{"formula": "Na3SeO4F", "sg": "#140", "xc": "LDA", "remark": "doubtful", "m_h* (harmonic average over directions) [m_0]": 2.267}
{"formula": "Al3Sc2In2N7", "sg": "I4/mmm", "xc": "r2SCAN", "m_h* (harmonic average over directions) [m_0]": 0.556}
{"formula": "Ag2ZnSiS4", "sg": "#82", "case": "-4.5% biaxial strain in the (001) plane", "xc": "PBEsol", "remark": "doubtful", "m_h* (harmonic average over directions) [m_0]": 1.124}
{"formula": "K2CdGeSe4", "sg": "#82", "xc": "r2SCAN", "m_h* (harmonic average over directions) [m_0]": 0.736, "median energy of optical transitions [eV]": 5.569}
{"formula": "ScAl6GaP8", "sg": "P3m1", "xc": "WC", "m_h* (harmonic average over directions) [m_0]": 0.421}
{"formula": "InAl2P3", "sg": "#12", "case": "at 1 GPa", "xc": "LDA", "remark": "doubtful", "m_h* (harmonic average over directions) [m_0]": 0.325}
{"formula": "CdZn3Se2Te2", "sg": "#160", "xc": "LDA", "m_h* (harmonic average over directions) [m_0]": 0.164}
{"formula": "monoclinic AlNbO4", "sg": "#12", "case": "-0.75% uniaxial strain along [010]", "xc": "PBEsol", "m_h* (harmonic average over directions) [m_0]": 2.813, "E_strain [meV per atom]": 0.579, "applied uniaxial stress (σ > 0 for tension) [GPa]": -2.088}
{"formula": "wurtzite GaP", "sg": "P63mc", "case": "+2.25% shear strain between [1-100] and [11-20]", "xc": "LMBJ", "m_h* (harmonic average over directions) [m_0]": 0.358, "measured": "unstrained GaP (F-43m): hole mass 0.5 m_e (mean value)"}
{"formula": "BeCdSnO4", "sg": "#82", "xc": "PBEsol", "m_h* (harmonic average over directions) [m_0]": 2.103, "G_VRH [GPa]": 33.82, "Young's modulus (Voigt–Reuss–Hill average) [GPa]": 89.96, "C11 [GPa]": 163.8, "C12 [GPa]": 88.61}
{"formula": "MnNiCl6", "sg": "#162", "xc": "r²SCAN+rVV10", "remark": "doubtful", "m_h* (harmonic average over directions) [m_0]": 1.731}
{"formula": "InGa3Se4", "sg": "#160", "xc": "rev-vdW-DF2", "m_h* (harmonic average over directions) [m_0]": 0.121}
{"formula": "r-BN", "case": "+4.5% shear strain between [1-100] and [11-20]", "xc": "SCAN", "remark": "doubtful", "m_h* (harmonic average over directions) [m_0]": 0.924}
{"formula": "delafossite ScCuO2", "sg": "#166", "case": "+4.5% biaxial strain in the (0001) plane, other dimensions held", "xc": "r2SCAN", "remark": "doubtful", "m_h* (harmonic average over directions) [m_0]": 1.122}
{"formula": "BaSrTi2O6", "sg": "#123", "xc": "PBEsol", "remark": "doubtful", "m_h* (harmonic average over directions) [m_0]": 1.131}
{"formula": "Sr3N2", "sg": "C2/m", "case": "+3% uniaxial strain along [100], other dimensions held", "xc": "r2SCAN", "m_h* (harmonic average over directions) [m_0]": 1.507, "E_strain [meV per atom]": 3.863, "applied uniaxial stress (σ > 0 for tension) [GPa]": 1.955}
{"formula": "orthorhombic-I ZrO2", "case": "+1.6% biaxial strain in the (001) plane", "xc": "TASK", "m_h* (harmonic average over directions) [m_0]": 1.951}
{"formula": "Cu2B2S3Se", "sg": "#1", "xc": "r2SCAN", "m_h* (harmonic average over directions) [m_0]": 0.533, "relative energy taking the C2 atomic ordering with 50% unlike-species pairs as zero [meV per atom]": 3.186}
{"formula": "ZrMoWO8", "sg": "Cm", "xc": "GLLB-SC", "remark": "doubtful", "m_h* (harmonic average over directions) [m_0]": 2.531}
{"formula": "KYCl2Br2", "sg": "#160", "xc": "r2SCAN", "m_h* (harmonic average over directions) [m_0]": 1.180}
{"formula": "RbAgC2N2", "sg": "#166", "xc": "r2SCAN", "m_h* (harmonic average over directions) [m_0]": 3.424, "median energy of optical transitions [eV]": 9.157}
{"formula": "AuC6F5", "sg": "#63", "xc": "optPBE-vdW", "remark": "doubtful", "m_h* (harmonic average over directions) [m_0]": 0.771}
{"formula": "GeSi11", "sg": "#157", "xc": "r2SCAN", "m_h* (harmonic average over directions) [m_0]": 0.252}
{"formula": "PbAu2SiS4", "sg": "I222", "xc": "r2SCAN", "m_h* (harmonic average over directions) [m_0]": 0.603}